- C diffusion along the coincidence interface of Cu(111) with two sheets of graphene, lattice-matched at 12:13 surface cells with a 16.1° twist, mismatch strain of -1.5% and -1.5% taken up by graphene: r²SCAN+rVV10 (remark: the same calculation in r2SCAN missed its lab check; an idealized interface) relative stability of substitutional C (energy above the lowest-energy C state there) 0.65 eV, relative energy of interstitial C, referenced to the most stable C state there 0.00 eV